Simulation summary

- gaseous CuCp(OH2), name: aqua(cyclopentadienyl)copper: CCSD(T)//ωB97X-D3(BJ) (remark: not checked against measurements) vertical ionization energy 7.11 eV, adiabatic ionization energy (the cation is rearranged) 6.96 eV, anion vertical detachment energy (the anion is in loosely held pieces) 1.57 eV
- gaseous Hf(iPr)(NMe2)3, name: tris(dimethylamido)(isopropyl)hafnium: B2GP-PLYP-D3(BJ)//ωB97X-D3(BJ) (remark: not checked against measurements) vertical ionization energy 7.57 eV, adiabatic ionization energy 6.84 eV
- gaseous CrO2H(NMe2), name: (dimethylamido)hydridodioxochromium: ωB97M-V//ωB97X-D3(BJ) (remark: not checked against measurements; unsure, as CCSD(T) disagrees) vertical ionization energy 9.99 eV
- gaseous SbCl2(OtBu), name: (tert-butoxo)dichloroantimony: B2GP-PLYP-D3(BJ)//ωB97X-D3(BJ) (remark: not checked against measurements) vertical ionization energy 10.33 eV, adiabatic electron affinity 1.49 eV, anion vertical detachment energy 3.11 eV
- gaseous La(NH2)(OiPr)2, name: amidodiisopropoxolanthanum: B2GP-PLYP-D3(BJ)//ωB97X-D3(BJ) (remark: not checked against measurements) vertical ionization energy 8.28 eV, adiabatic ionization energy 7.36 eV, vertical electron affinity 0.30 eV, adiabatic electron affinity 0.42 eV, anion vertical detachment energy 0.53 eV
- gaseous Cr(CO)5(PF3), name: pentacarbonyl(trifluorophosphine)chromium: ωB97M-V//ωB97X-D3(BJ) (remark: not checked against measurements; the double hybrid and the other functionals disagree) vertical ionization energy 8.43 eV
- gaseous La(NMe2)3, name: tris(dimethylamido)lanthanum: ωB97M-V//ωB97X-D3(BJ) (remark: not checked against measurements) vertical ionization energy 7.20 eV, adiabatic ionization energy 6.52 eV, vertical electron affinity 0.08 eV, adiabatic electron affinity 0.26 eV, anion vertical detachment energy 0.37 eV
- gaseous Pt(CO)2(NCMe), name: (acetonitrile)dicarbonylplatinum: CCSD(T)//ωB97X-D3(BJ) (remark: not checked against measurements) vertical ionization energy 8.91 eV, adiabatic ionization energy (the cation is rearranged) 7.27 eV, vertical electron affinity 0.14 eV, anion vertical detachment energy (the anion is in loosely held pieces) 1.31 eV
- gaseous AlMe2(iPr-amd), name: (N,N'-diisopropylacetamidinato)dimethylaluminium: ωB97M-V//ωB97X-D3(BJ) (remark: not checked against measurements) vertical ionization energy 7.81 eV, adiabatic ionization energy 7.51 eV
- gaseous SePhCl, name: chloro(phenyl)selenium: B2GP-PLYP-D3(BJ)//ωB97X-D3(BJ) (remark: not checked against measurements) vertical ionization energy 8.59 eV, adiabatic ionization energy 8.16 eV, vertical electron affinity 0.50 eV, adiabatic electron affinity 1.73 eV, anion vertical detachment energy 3.09 eV
- gaseous Pt(CO)3(CNMe), name: tricarbonyl(methyl isocyanide)platinum: r2SCAN-D4//ωB97X-D3(BJ) (remark: not checked against measurements) vertical ionization energy 8.37 eV, adiabatic ionization energy 7.48 eV, adiabatic electron affinity (the anion is in loosely held pieces) 1.07 eV, anion vertical detachment energy (the anion is in loosely held pieces) 2.04 eV
- gaseous SbH2(NEt2), name: (diethylamido)dihydridoantimony: PBE0-D3(BJ)//ωB97X-D3(BJ) (remark: not checked against measurements) vertical ionization energy 7.86 eV
- gaseous YCl2(NMe2), name: dichloro(dimethylamido)yttrium: r2SCAN-D4//ωB97X-D3(BJ) (remark: not checked against measurements) vertical ionization energy 8.34 eV, adiabatic ionization energy 7.69 eV, vertical electron affinity 0.96 eV, adiabatic electron affinity 1.08 eV, anion vertical detachment energy 1.22 eV
- gaseous MgPhCl, name: chloro(phenyl)magnesium: B2GP-PLYP-D3(BJ)//ωB97X-D3(BJ) (remark: not checked against measurements) vertical ionization energy 9.13 eV, adiabatic ionization energy (the cation is rearranged) 8.33 eV, vertical electron affinity 0.13 eV, adiabatic electron affinity 0.78 eV, anion vertical detachment energy 1.46 eV
- gaseous Co(CO)(NO)(NCMe), name: (acetonitrile)(carbonyl)(nitrosyl)cobalt: CCSD(T)//ωB97X-D3(BJ) (remark: not checked against measurements) vertical ionization energy 6.69 eV, adiabatic ionization energy 6.53 eV, anion vertical detachment energy (the anion is rearranged) 2.02 eV
- gaseous Mn(SiH3)(CO)4, name: tetracarbonyl(silyl)manganese: B2GP-PLYP-D3(BJ)//ωB97X-D3(BJ) (remark: not checked against measurements) vertical ionization energy 9.38 eV, adiabatic ionization energy (the cation is rearranged) 8.25 eV, adiabatic electron affinity 3.39 eV, anion vertical detachment energy 3.66 eV